{"formula": "Co2Pt", "sg": "Cmcm", "xc": "phonons alone in PBEsol, with the spins held in order, at 300 K", "ρph(300 K) [micro-ohm cm]": 4.05, "mean free path of conduction electrons at room temperature limited by lattice vibrations alone [nm]": 47.2}
{"formula": "tetragonal Bi2Ba3O6(100) surface", "sg": "No. 139", "xc": "DFT (r2SCAN)", "specific surface energy [J/m²]": 0.37}
{"formula": "rhombohedral SbOCl", "sg": "No. 148", "case": "gap: HSE06, wavelength: 193, period: 100, width: 30, height: 150", "xc": "Meep, on r²SCAN with the gap of HSE06", "extinction ratio of the wire-grid polariser at a wavelength of 193 nm [dB]": 35.5, "193 nm transmittance as a wire-grid polarizer [%]": 27}
{"formula": "L-SbOF", "sg": "Pnma", "xc": "r²SCAN+D4", "total magnetic moment per atom [μB per atom]": 0.00}
{"formula": "Th3P4-type Th3As4", "case": "carriers: holes", "xc": "a thermal average over PBEsol's bands (fitted to HSE06's, with spin-orbit coupling)", "hole conductivity effective mass (HSE06 bands) [m₀]": 0.483}
{"formula": "trigonal Sn2Bi2TeS4", "sg": "No. 164", "xc": "HSE06+D3", "computed Eg^dir [eV]": 0.96, "mass density [g/cm^3]": 6.59, "ΔE vs. competing phases [meV atom⁻¹]": 82}
{"formula": "monoclinic BiMg2BaSb", "sg": "No. 10", "xc": "DFT (r2SCAN)", "heat of formation [eV per atom]": -0.88}
{"formula": "tetragonal NiNb2", "sg": "No. 140", "xc": "DFT (r2SCAN)", "fully quasi-harmonic mean linear thermal expansivity at room temperature computed with r2SCAN [10⁻⁶/K]": 6.9, "proportion of the positive part of the thermal expansion coefficient α at room temperature cancelled by phonons with Grüneisen parameter γ < 0, from the r2SCAN functional [%]": 0.00, "per-kelvin thermal expansion mismatch stress on a silicon wafer (using the r2SCAN expansivity) [MPa/K]": 1.13}
{"formula": "hexagonal ScAsSe3", "sg": "No. 176", "xc": "hybrid DFT (HSE06)", "computed bandgap [eV]": 1.64}
{"formula": "orthorhombic Hf2PrF11", "sg": "No. 72", "xc": "r²SCAN, of the electrons alone, at long wavelengths", "Δn": 0.031, "real part of the refractive index": 1.509}
{"formula": "RbCrVO3F3", "sg": "P3", "xc": "r²SCAN+U", "volume [Å^3/atom]": 15.5}
{"formula": "LiCa2C6S2", "sg": "R3m", "xc": "DFT-PBEsol", "volume [Å^3/atom]": 14.4}